First-principles data

Q: What does AM05 give for LaScZn2 (110) in P4/mmm (7.3 Å thick layer) (remark: doubtful: it includes the strain energy of another functional's geometry)?
A: The surface energy per unit area is 1.2 J/m².

Q: What does PET-OMat-S (machine-learned potential) give for the (11-20) surface of FeCo7 in P-6m2 (6.1 Å film)?
A: The surface energy per unit area is 2.5 J/m².

Task: estimate the PBEsol+SOC result for the (11-20) surface of TlMnAsI6 in P312 (7.3 Å film).
Answer: surface energy per unit area 0.1 J/m²

Q: What does SG4 give for TaNb2C3 (100) in P4/nmm (6.3 Å thick layer) (remark: doubtful: it includes the strain energy of another functional's geometry)?
A: The surface energy per unit area is 3.5 J/m².

Q: What does r²SCAN+D4 give for the (100) surface of CdZn2S3 in Imm2 (9.7 Å film)?
A: The surface energy per unit area is 0.6 J/m².

Task: estimate the r²SCAN result for Ir3Si2 (11-20) in P-3m1 (6.0 Å thick layer).
Answer: surface energy per unit area 2.4 J/m²

Q: What does vdW-DF-C09 give for MgAg8In2 (100) in C2/m (21.5 Å thick layer) (remark: doubtful: it includes the strain energy of another functional's geometry)?
A: The surface energy per unit area is 1.2 J/m².

Task: estimate the r²SCAN result for the (001) surface of BaTeS3 in Pnma (11.0 Å film).
Answer: surface energy per unit area 0.3 J/m²

Task: estimate the r²SCAN+D3(BJ) result for Mg6S5Se (010) in C2/m (11.1 Å thick layer) (remark: doubtful: it includes the strain energy of another functional's geometry).
Answer: surface energy per unit area 1.3 J/m²

Task: estimate the GGA-PBEsol result for the (010) surface of PdTeSe in P21/m (11.7 Å film).
Answer: surface energy per unit area 0.8 J/m²

Q: What does DFT-LDA give for the (11-20) surface of NaGeP in P63mc (3.6 Å film) (remark: doubtful: it includes the strain energy of another functional's geometry)?
A: The surface energy per unit area is 0.6 J/m².

Q: What does SevenNet-0 (machine-learned potential) give for NiHfAs2 (001) in Pnma (19.4 Å thick layer)?
A: The surface energy per unit area is 1.0 J/m².

Task: estimate the SevenNet-0 (machine-learned potential) result for ZrAg4 (001) in Immm (14.5 Å thick layer).
Answer: surface energy per unit area 1.0 J/m²

Q: What does DFT-LDA give for Sc5In2Al (100) in I4/mmm (4.5 Å thick layer) (remark: doubtful: it includes the strain energy of another functional's geometry)?
A: The surface energy per unit area is 1.3 J/m².

Q: What does r²SCAN give for Zr2InAl (110) in Pmmm (5.0 Å thick layer)?
A: The surface energy per unit area is 1.5 J/m².

Task: estimate the HSE result for CaAuIn (100) in Pnma (7.3 Å thick layer) (remark: doubtful: it includes the strain energy of another functional's geometry).
Answer: surface energy per unit area 0.9 J/m²

Q: What does mBEEF give for Ba2SnBi2 (001) in Immm (5.1 Å thick layer) (remark: doubtful: it includes the strain energy of another functional's geometry)?
A: The surface energy per unit area is 0.7 J/m².

Task: estimate the rMS-RPBEl result for MgCd2Se2Te (11-20) in P3m1 (8.7 Å thick layer) (remark: doubtful: it includes the strain energy of another functional's geometry).
Answer: surface energy per unit area 0.2 J/m²

Task: estimate the r²SCAN+D3(BJ)-ATM result for RbScTe2 (11-20) in R-3m (8.5 Å thick layer).
Answer: surface energy per unit area 0.4 J/m²

Q: What does HSE give for Ca2LaAg2Ge2 (11-20) in R-3m (11.4 Å thick layer) (remark: doubtful: it includes the strain energy of another functional's geometry)?
A: The surface energy per unit area is 0.9 J/m².

Q: What does MS-B86bl give for MoRh4Pt4 (100) in I4/mmm (12.2 Å thick layer) (remark: doubtful: it includes the strain energy of another functional's geometry)?
A: The surface energy per unit area is 2.5 J/m².

Q: What does SevenNet-0+D3(BJ) (machine-learned potential) give for the (010) surface of Cd2HgS3 in Cmc21 (7.2 Å film)?
A: The surface energy per unit area is 0.4 J/m².

Task: estimate the r²SCAN+rVV10 result for NbMoSi (001) in Pnma (4.0 Å thick layer).
Answer: surface energy per unit area 2.8 J/m²

Task: estimate the HSE result for Sc3SiTe2 (010) in C2/m (18.0 Å thick layer) (remark: doubtful: it includes the strain energy of another functional's geometry).
Answer: surface energy per unit area 1.4 J/m²